* ThV2O7 (P63/mmc): r2SCAN+U net magnetization 0.00 Bohr magnetons per atom
* AlNi12 (No. 148): DFT (r2SCAN) net magnetization 0.56 Bohr magnetons per atom
* Pt6Sn6Ta5 (No. 8): DFT (PBE) net magnetization 0.00 Bohr magnetons per atom
* VPtB (Cmcm): DFT (r2SCAN) net magnetization 0.00 Bohr magnetons per atom
* Ca2F7Rb3 (No. 139): DFT (r2SCAN) net magnetization 0.00 Bohr magnetons per atom
* MgGa2Te4 (Pc): r2SCAN+rVV10 net magnetization 0.00 Bohr magnetons per atom
* Be3Re (No. 194): DFT (PBE) net magnetization 0.00 Bohr magnetons per atom
* I3Lu2N2Y (No. 12): r2SCAN+rVV10 net magnetization 0.00 Bohr magnetons per atom
* Mn2RhS4 (No. 74): r2SCAN+rVV10 net magnetization 0.00 Bohr magnetons per atom
* I3NaPb (No. 161): r2SCAN+rVV10 net magnetization 0.00 Bohr magnetons per atom
* TiTaCo4Al2 (R-3m): DFT (r2SCAN) net magnetization 0.38 Bohr magnetons per atom
* K2NaTi3Se8 (R-3m): DFT (r2SCAN) net magnetization 0.00 Bohr magnetons per atom